DFT results

At the r²SCAN level, the (100) surface of cubic Laves phase YCo2 (Fd-3m, no. 227) shows a work function of 3.1 eV.